Simulation summary

Within G0W0@PBEsol on r2SCAN+rVV10 geometries, a SrO/BaO superlattice (rock salt, (111) orientation) (P3̄m1 phase, 2/1 cation-layer periodicity, no external stress) (remark: not checked against measurements) is found to have a calculated VBM–CBM gap of 4.6 eV.
an isolated Ru adatom on a pseudomorphic Nb monolayer on W(110) was studied in RPBE (remark: the same calculation in r2SCAN+rVV10 missed its lab check on metal adatoms; the added element's arrangement is assumed), where its E_ads (vs. isolated atom, negative = bound) equals -5.862 eV.
The vacancy-mediated jump of one Mn solute atom into an adjacent vacant Ru site in elemental ruthenium (P6₃/mmc, No. 194) (migration path of 2.7 Å, initial-to-final site vector (1, 1, 0) in crystal coordinates) was studied in r2SCAN + a wind-force scattering model (remark: this method missed its lab check; the calculated sign isn't robust; its sign is often wrong in transition metals), where its wind effective charge–resistivity product K for current along the hop direction (negative if the atom is pushed with the electrons) equals 20 μΩ cm.
Within transition-state theory on optB88-vdW//r2SCAN+rVV10, the reaction O-H* + Hf(NMe2)4 → O-Hf(NMe2)3* + HNMe2 (Hf(NMe2)4 = tetrakis(dimethylamido)hafnium) at a full inhibitor layer of (dimethylamino)trimethylsilane (bound by SiMe3(NMe2) + H* → SiC3H9* + C2H7N; 3.9 per nm²) on non-crystalline Ta₂O₅ with 4.7 surface OH groups per square nanometer (10 Pa gas pressure, 1.27 nm² cell) (remark: not checked against measurements; from a constrained structure, not a true saddle; one patch of a glass that a learned potential made; the final products' energy is unknown; the slab has a lower form; with estimated vibrations) is found to have a base-10 logarithm of the per-site net rate in s⁻¹ at 150 °C, assuming no competing reactions of -64.1, a base-10 logarithm of the per-site net rate in s⁻¹ at 250 °C, assuming no competing reactions of -53.1 and a base-10 logarithm of the per-site net rate in s⁻¹ at 350 °C, assuming no competing reactions of -45.7.
a slab model of the monoclinic HfO₂ (1̄11) surface (P21/c, free-standing, 6 cation layers) (bare, defects per 44 Å²: 2 Gd on Hf and 1 V_O, dopant position: cation layer 1 (surface)) was studied in PBEsol on r2SCAN+rVV10 geometries (remark: not checked against measurements), where its solution energy with chemical potentials set by bixbyite-type Gd₂O₃ and m-HfO₂ equals -0.411 eV per Gd and its change in vacuum-level discontinuity on dopant incorporation (surface near the dopants minus remote surface) equals -1.14 eV.
Within LAK on r2SCAN geometries, an H atom (of a hydroxyl; nearest O at 1.008 and 1.65 Å; its O has Ga at 1.89 Å (which has 3 O), In at 2.13 Å (6 O)) at an O vacancy holding two H (charge +2; as one H on metal and a hydroxyl; the missing O was bonded to 2 In, 1 Ga and 1 Zn; nearest metals Ga at 1.9 Å, Zn at 2.4 Å, In at 2.7 Å, In at 3.0 Å and In at 3.7 Å) in a-In–Ga–Zn–O with cation ratio In:Ga:Zn = 3:2:1 (remark: such values missed their lab check, which had only other elements; a learned potential made the glass) is found to have a NQCC C_Q for ²H of 0.174 MHz and an EFG asymmetry parameter η of 0.10.
Within B2GP-PLYP-D3(BJ)//ωB97X-D3(BJ), the gas-phase dissociative electron attachment e⁻ + GaMe2(hfac) → GaMe2⁻ + hfac (hfac: hexafluoroacetylacetonato) (remark: not checked against measurements) is found to have a thermochemical onset at 0 K of 4.21 eV.
Within HISS, Mn on Hf's site in monoclinic HfO2 (P21/c) (net spin 4 μB at charge -1 and 5 μB at charge -2) (remark: this method missed its lab check) is found to have an E(-/2-) - E_VBM of 3.21 eV and an E_CBM - E(-/2-) of 3.37 eV.
Within RPBE//r2SCAN+rVV10, the reaction O-Mo(NMe2)3* + H2O → O-Mo(NMe2)2(OH)* + HNMe2 (co-reactant's ligand exchange; following O-H* + Mo(NMe2)4 → O-Mo(NMe2)3* + HNMe2; the grafted Mo is bonded to one O of the surface) on α-cristobalite SiO2(101) with 4.9 single silanols per nm² (1.63 nm² cell) (remark: not checked against measurements; a structure isn't fully relaxed) is found to have an E(separated products, best site found) − E(separated reactants) of -0.39 eV, an energy of reaction from isolated reactants to adsorbed products, before any product desorbs of -0.07 eV and a product desorption energy of -0.04 eV.
a neutral Nb atom interacting with a neutral Sn atom in vacuum (ΔE = E_pair − ΣE_atom, lowest electronic state identified) was studied in scalar-relativistic LDA (remark: not checked against measurements), where its pair potential V(r) at r = 0.8 Å equals 587.0 eV, its pair potential V(r) at r = 0.9 Å equals 360.7 eV, its pair potential V(r) at r = 1 Å equals 231.2 eV, its pair potential V(r) at r = 1.1 Å equals 152.3 eV, its pair potential V(r) at r = 1.2 Å equals 101.2 eV and its pair potential V(r) at r = 1.3 Å equals 67.35 eV.
Within ωB97X-D3(BJ), the transition state of the gas-phase ligand exchange TaCl5 + Al(N(CH3)2)3 → Ta(N(CH3)2)Cl4 + Al(N(CH3)2)2Cl (singlet channel, step 2 out of 2) is found to have a Ta–Cl distance (bond broken in the reaction) of 2.52 angstrom, a bond order (Mayer) of the Ta–Cl bond broken on going from reactants to products of 0.64, an Al–N distance (bond broken in the reaction) of 2.26 angstrom, a bond order (Mayer) of the Al–N bond broken on going from reactants to products of 0.41, a tantalum–nitrogen distance for the bond that the reaction forms of 2.07 angstrom and a MBO(Ta–N) for the bond formed during the reaction of 0.85.
a 3-atom Zn cluster on bare TiN(111), ending in Ti (lowest form found, unreacted with the surface) was studied in RPBE (remark: the same calculation in r2SCAN+rVV10 missed its lab check; the slab's magnetism may be an artefact), where its per-atom dissociation energy of the supported cluster into isolated adatoms equals 0.08 eV, its energy per atom relative to the bulk metal equals -0.55 eV and its cluster binding energy per atom with respect to atoms in vacuum (> 0 if bound) equals 1.29 eV.